Simulation summary

## (001) dibismuth trimolybdenum dodecaoxide surface (P2$_{1}$/c, no. 14)
r2SCAN meta-GGA results
specific surface energy: 0.38 J/m^2

## WNi$_{3}$ (Pmmn, no. 59)
RPA on RPBE's orbitals, for r²SCAN's lowest face results
surface energy in the random phase approximation: 2.73 J/m^2

## Si$_{2}$BP (I$\bar{4}$2d, no. 122)
the Wannier-Mott model (on r²SCAN's masses and permittivity) results
exciton binding energy E$_{b}$ (Wannier–Mott model): 0.019 eV
exciton radius in the hydrogenic Wannier-Mott model: 37.3 Å

## B2 cobalt aluminide (Pm$\bar{3}$m, no. 221)
r2SCAN meta-GGA results
elastic shear modulus: 137 GPa
Young's modulus: 327 GPa
lab value: Young's modulus 300 GPa (B2, 250 K)